DFT results

| compound | symmetry | system | method | ionization potential [eV] |
|---|---|---|---|---|
| orthorhombic RuTe2 (010) surface | - | outermost layer Te, subsurface Ru, from the bulk band edges | r2SCAN | 4.69 |
| Sr5As2OS (110) surface | P4/mmm, No. 123 | outermost layer half a plane of Sr, subsurface Sr3As2OS, from the bulk band edges | r2SCAN+rVV10 | 2.41 |